According to PBEsol, ZrFeMnGe2 (I-4m2) has a V/N of 15 Å3/atom.